Compound  Symmetry  System  Functional  Remark  Result
hexagonal YCuPb(10-10) surface  P63mc, #186  15.8 Å thick layer  DFT-LDA  -  electronic density of states near the Fermi level (within about 0.2 eV) 0.384 states/eV per atom
trigonal GeSi3C3Sn  P3m1, #156  neutral Si antisite on the Ge site (Si(Ge)) (site 1 of 2), vs. pure elements, 48 atoms/cell  r²SCAN+SOC  -  E_form -0.31 eV
Cs2AgPbCl6  I4/m  neutral Pb vacancy, 40-atom cell, from the pure elements  r²SCAN+rVV10  doubtful  E_form 3.98 eV
hexagonal Cu3Ge(10-11) surface  P63/mmc, #194  12.2 Å thick layer  DFT (r2SCAN)  -  γ_surf 1.33 J m-2
triclinic InGa3Al2As2Sb4  P1, #1  -  DFT (PBEsol)  -  threshold energy for strong absorption (10 per micrometer) 1.474 eV; R at 589 nm 43.86 %; refractive index at a wavelength of 589 nm 4.239; extinction coefficient at 589 nm 1.661; refractive index at a wavelength of 193 nm 0.748; extinction coefficient at 193 nm 2.255
monoclinic Sc6GeTe5  C2/m, #12  -  HSEsol  -  calculated energy band gap 0.00 eV
tetragonal YCo2P2(100) surface  P4/nmm, #129  5.8 Å thick layer  DFT (r2SCAN)  -  net spin moment 0.27 μB per atom
tetragonal GaSi2P  I-42d, #122  -  DFT (PBEsol)  -  C44 67.79 GPa; VRH Poisson's ratio 0.228; Vickers hardness HV from an empirical formula 8.376 GPa; vL (polycrystal) 6.933 km/s; vt (polycrystal) 4.115 km/s; elastic-constant Debye temperature TD 500.8 K
trigonal W2SSe3  P3m1, #156  Mo incorporated on the W sublattice (Mo(W)) (site 4 of 4), 1 of 12 replaced  optPBE-vdW  doubtful: it includes the strain energy of another functional's geometry  substitutional energy -0.42 eV
tetragonal Ti5MoBi2  I4/mmm, #139  Ta incorporated on the Ti sublattice (Ta(Ti)) (14-fold site), 1 of 20 replaced  hybrid DFT (HSE06)  -  electronic density of states near the Fermi level (within about 0.4 eV) 0.663 states/eV per atom
LaRhGa  P4/nmm  (100) surface, 6.4 Å film  DFT (r2SCAN)  -  electronic density of states near the Fermi level (within about 0.2 eV) 0.657 states/eV per atom
tetragonal MoCo3Si5  I-4m2, #119  neutral Mo antisite on the Si site (Mo(Si)) (site 3 of 3), vs. pure elements, 36 atoms/cell  optPBE-vdW  doubtful: it includes the strain energy of another functional's geometry  E_form 1.33 eV
monoclinic Ti5CrN6  C2/m, #12  -  DFT (PBEsol)  not the ground state  minimum interatomic distance 2.066 Å
MoCu5  P4/mmm  (110) surface, 9.0 Å film  hybrid DFT (HSE06)  doubtful  electronic density of states near the Fermi level (within about 0.2 eV) 0.336 states/eV per atom
monoclinic K2H2VOF5  C2/c, #15  -  DFT (PBEsol)  -  calculated largest energy gap near the Fermi level 3.961 eV; calculated E_gap (HOMO-LUMO) 0.079 eV
trigonal PdTl2F6(10-10) surface  P-3m1, #164  10.2 Å thick layer  DFT-LDA  -  IP 6.72 eV